First-principles data

Q: What does r2SCAN meta-GGA give for an In atom (bonded to 5 O; to 6 O without the defect; 2.45 Å from the defect) at an O vacancy (charge 0; the missing O was bonded to 2 In and 1 Zn; nearest metals Zn at 1.6 Å, In at 1.9 Å, In at 2.5 Å, Ga at 3.0 Å and Ga at 3.5 Å) in low-density a-InGaZnO<sub>4</sub> model with ρ = 4.75 g·cm⁻³ (remark: not checked against measurements; a learned potential made the glass; with the core hole its sign may differ)?
A: The initial-state indium 1s core-electron binding energy minus its mean value in the film without defects is 0.09 eV and the In 1s binding energy shift without final-state effects, relative to the same atom in the absence of the defect is 0.36 eV.

Task: estimate the optB88-vdW//rev-vdW-DF2 result for the decomposition of surface-bound HCOO to surface-bound HCO and oxygen adatom on Mo(110) (remark: not checked against measurements).
Answer: surface reaction energy ΔE, each adsorbate in its own cell -1.50 eV

Q: What does r2SCAN-D4//ωB97X-D3(BJ) give for the gas-phase dissociative ionization e⁻ + RhCp(NCMe) → RhCp⁺ + MeCN + 2 e⁻ (NCMe: acetonitrile) (remark: not checked against measurements)?
A: The thermochemical threshold E<sub>th</sub>(0 K) is 7.86 eV.

Task: estimate the transition-state theory with Eckart tunneling on r2SCAN-D4//ωB97X-D3(BJ) result for the gas-phase proton-transfer reaction SiHCl<sub>3</sub> + HN(CH<sub>3</sub>)<sub>2</sub> → SiCl<sub>3</sub>N(CH<sub>3</sub>)<sub>2</sub> + H<sub>2</sub> (remark: the same calculation in ωB97M-V missed its lab check on rates).
Answer: log10 of the high-pressure-limit rate constant (cm³ molecule⁻¹ s⁻¹) at 100 °C -29.2, log10 of the high-pressure-limit rate constant (cm³ molecule⁻¹ s⁻¹) at 200 °C -26.3, log10 of the high-pressure-limit rate constant (cm³ molecule⁻¹ s⁻¹) at 300 °C -24.3 and log10 of the high-pressure-limit rate constant (cm³ molecule⁻¹ s⁻¹) at 400 °C -22.9

Task: estimate the r2SCAN meta-GGA result for an O atom (bonded to 2 Ga; 1.70 Å from the defect) at interstitial H (charge -1; as a hydroxyl; nearest metals Ga at 2.3 Å, Zn at 2.6 Å, Ga at 2.7 Å, Zn at 2.9 Å and Zn at 3.3 Å) in non-crystalline In–Ga–Zn oxide with [In]:[Ga]:[Zn] = 1:3:2 (remark: not checked against measurements; a learned potential made the glass; metals trap two of the electrons, and in HSE06 such forms are almost never as stable as charge +1; without the cell's charged background, about 0.2 eV higher per unit of positive charge; with the core hole its sign may differ).
Answer: initial-state oxygen 1s core-electron binding energy minus its mean value in the film without defects -0.27 eV and O 1s binding energy shift without final-state effects, relative to the same atom in the absence of the defect 0.16 eV

Task: estimate the B3LYP-D4/C-PCM with no outer waters result for [Zr(HPO<sub>4</sub>)(OH)<sub>2</sub>(H<sub>2</sub>O)<sub>3</sub>] in water (pentagonal bipyramidal, singlet, ligand bound by 2 phosphoryl O, protonated at phosphoryl O; ligand, in any protonation state: phosphate).
Answer: bond length from Zr to the ligand's phosphoryl O 2.201 Å, length of the shortest Zr–OH bond 1.987 Å, maximum Zr–OH bond distance 2.026 Å, shortest zirconium–water bond length 2.315 Å and longest Zr–water bond distance 2.336 Å

Task: estimate the B3LYP-D4/C-PCM result for the first transition state of Ti-O bond breaking in the aqueous etching of TiO<sub>2</sub> by HF (modeled with the Ti(OH)<sub>3</sub>-OTi(OH)<sub>3</sub> cluster) (3 further explicit waters, etchant at 1 mol/L, a path on which the metal first binds the new group; at this point: Ti-F forms and H transfer).
Answer: Ti–O distance to the leaving group 1.819 Å, magnitude of the imaginary wavenumber 56 cm-1, forming Ti–F bond distance 2.858 Å and angle between the forming bond and the leaving-group bond 76 deg

Q: What does rev-vdW-DF2 give for an ordered monolayer of the thiol C7H8S (R-SH → RS* + H*, R = benzyl, H* on a surface anion) on adsorbate-free Cu<sub>2</sub>O(111) (3.23 molecules per nm², 1 per cell) (remark: this kind of calculation missed its lab check; a non-stoichiometric surface may be more stable; includes a rearrangement of the surface)?
A: The coating thickness t (highest atom of the surface before coating to highest atom of the monolayer, H ignored) is 5.1 Å.

Task: estimate the RPBE result for a single C adatom on clean TiN(100) (remark: the same calculation in r2SCAN+rVV10 missed its lab check on barriers).
Answer: hopping barrier along the easiest diffusion direction 1.320 eV

Q: What does r2SCAN meta-GGA give for an In atom (neighbours O at 2.06, 2.08, 2.14, 2.22 and 2.25 Å; nearest metal Zn at 2.97 Å; 4.18 Å from the defect) at an O vacancy (charge +1; the missing O was bonded to 1 In and 2 Zn; nearest metals Zn at 1.9 Å, Zn at 1.9 Å, In at 2.1 Å, Zn at 3.3 Å and Zn at 3.4 Å) in amorphous In-Zn oxide (In:Zn = 1:2) (remark: not checked against measurements; a learned potential made the glass; this method's Ga and In couplings were 30 to 70% too small in two measured radicals; the isotropic part lacks core polarization; this form is never the stable one in HSE06)?
A: The a<sub>iso</sub>(¹¹⁵In) is 16.5 MHz, the principal value of A(¹¹⁵In) with the smallest magnitude is 15.9 MHz, the ¹¹⁵In A-tensor principal value (middle by absolute value) is 16.2 MHz and the ¹¹⁵In hyperfine coupling tensor principal component (largest in magnitude) is 17.2 MHz.

Task: estimate the DD-PBE0 on r2SCAN+rVV10 geometries result for perovskite SrTiO<sub>3</sub> with 1 Ga substituting for Ti and 1 H interstitial per 8 formula units (lowest arrangement found, stress-free, space group Pm) (remark: not checked against measurements; its symmetry isn't settled).
Answer: computed VBM–CBM gap 3.5 eV

Q: What does DFT (PBEsol) give for Ta in Im-3m (in tension along [211], other stresses relaxed) (remark: the same calculation in r2SCAN missed its lab check)?
A: The theoretical tensile strength, taken at the first true-stress peak is 16.3 GPa.

Task: estimate the r2SCAN meta-GGA result for Ti-site Mo in amorphous Ti<sub>38</sub>B<sub>25</sub>N<sub>37</sub> (mean over sites) (remark: not checked against measurements; a learned potential made the glass).
Answer: substitutional defect formation energy (bulk Mo and bulk Ti reservoirs) 2.20 eV

Task: estimate the transition-state theory on RPBE//r2SCAN+rVV10 result for the reaction Si3H8(g) → SiH(SiH3)2* + H* (dissociative adsorption) at two bonded surface atoms (bare Ge and bare Ge) on otherwise H-saturated Ge(110) (1.36 nm² cell) (remark: r2SCAN+rVV10 missed its lab check on barriers).
Answer: log10(rate/s⁻¹) per free site from the gas at 1 Torr, 300 °C -9.2, log10(rate/s⁻¹) per free site from the gas at 1 Torr, 400 °C -7.8 and log10(rate/s⁻¹) per free site from the gas at 1 Torr, 500 °C -6.7

Task: estimate the r2SCAN+rVV10 result for single Mn atom on freestanding monolayer h-BN with a tetravacancy (one N and its three nearest neighbours missing) (remark: not checked against measurements; the atom falls into the opening, which then holds it; leaving the opening costs more).
Answer: activation energy for penetration of the sheet from the site where it lands 0.00 eV

Task: estimate the RPBE//rev-vdW-DF2 result for cyclo[CCHCHCHCH] adsorbed on Si-terminated ZrSi2(021) (axes c < a < b) (remark: the same calculation in rev-vdW-DF2 missed its lab check).
Answer: formation energy (reference species: CH<sub>4</sub>(g), H<sub>2</sub>(g)) 6.58 eV

Task: estimate the B3LYP-D4/C-PCM result for the fourth transition state in the aqueous cleavage of the Si-N bond of Si(NH2)2(OH)-NHSiH3 (a cluster model of silicon nitride) by H2SO4 (3 further explicit waters, etchant at 1 mol/L, its parts already together, associative path; at this point: H transfer).
Answer: Si–N distance to the leaving group 1.798 Å and magnitude of the imaginary wavenumber 934 cm-1

Q: What does ωB97X-D3(BJ) give for gaseous FeMe2⁻ (quartet, anion of: dimethyliron)?
A: The energy of zero-point vibrations is 1.803 eV.

Task: estimate the DD-r2SCAN result for C on Si's site next to interstitial Cu in diamond cubic Si in Fd-3m (net spin 0 μB at charge +1 and 1 μB at charge 0) (remark: one charge is never the lowest (negative U); the pair isn't bound at some charges).
Answer: ΔQ (+1/0) 0.50 amu^½ Å and largest single-atom relaxation between charge states +1 and 0 0.04 Å

Task: estimate the PBEsol on HSE06 geometries result for an O vacancy with added N (charge -1; 5.3 Å into the amorphous Al2O3 from the interface; nearest its centre are N at 0.0 Å, Al at 1.8 Å and Al at 1.9 Å) in a stack of amorphous Al2O3 on amorphous In3GaZn2O8 (remark: atoms' shifts narrowly missed their lab check; one small model of the interface).
Answer: initial-state Al 2p binding energy shift due to the defect, for a single atom 1.8 Å from the defect centre -1.00 eV, change in Al 2p binding energy on introducing the defect (initial-state model, single atom, lower in value of 2 kinds of site 1.9 Å from the defect centre) -0.97 eV, defect-induced Al 2p XPS binding energy shift in the initial-state approximation for the one atom of the higher-valued of 2 types located 1.9 Å from the center of the defect -0.76 eV, initial-state Al 2p binding energy shift due to the defect, for a single atom 2.0 Å from the defect centre -0.77 eV, initial-state O 1s binding energy shift due to the defect, for a single atom 2.5 Å from the defect centre -0.70 eV and initial-state O 1s binding energy shift due to the defect, for a single atom 2.6 Å from the defect centre -0.65 eV

Task: estimate the scalar-relativistic r2SCAN result for a neutral Ne atom interacting with a neutral Pb atom in vacuum (lowest electronic state found, relative to the separate atoms) (remark: not checked against measurements).
Answer: interatomic potential at 0.25 Å 7896.4 eV, interatomic potential at 0.3 Å 5083.3 eV, interatomic potential at 0.35 Å 3437.5 eV, interatomic potential at 0.4 Å 2415.5 eV, interatomic potential at 0.45 Å 1739.7 eV and interatomic potential at 0.5 Å 1273.3 eV

Task: estimate the ωB97X-D3(BJ) result for the gas-phase silylation TiCpCl3 + SiH4 → Ti(SiH3)CpCl2 + HCl.
Answer: length of the first reactant's titanium–chlorine bond undergoing reaction 2.21 Å, Mayer's bond order for the reacting titanium-chlorine bond in the first-listed reactant 1.14, Hirshfeld partial charge on the Ti atom of the first reactant 0.35 e, d(H–Si) of the reacting bond in the second reactant 1.48 Å and BO_Mayer(H–Si) of the reacting bond in reactant 2 0.96

Q: What does scalar-relativistic PBE0 give for an isolated pair of neutral Si and Hg atoms (lowest electronic state found, classical scattering by the repulsive part of the potential, by centre-of-mass energy) (remark: not checked against measurements)?
A: The transport cross section at 100 eV is 4.11 Å², the transport cross section at 300 eV is 2.57 Å², the transport cross section at 1000 eV is 1.35 Å² and the transport cross section at 3000 eV is 0.679 Å².

Q: What does rev-vdW-DF2 give for surface-bound SiIN(C(CH<sub>3</sub>)(NCH(CH<sub>3</sub>)<sub>2</sub>))(CH(CH<sub>3</sub>)<sub>2</sub>) on the Si-terminated (111) facet of CoSi<sub>2</sub> (remark: this method missed its lab check)?
A: The ΔE<sub>form</sub> against gas-phase CH<sub>4</sub>, NH<sub>3</sub>, SiH<sub>4</sub>, HI and H<sub>2</sub> is 3.66 eV.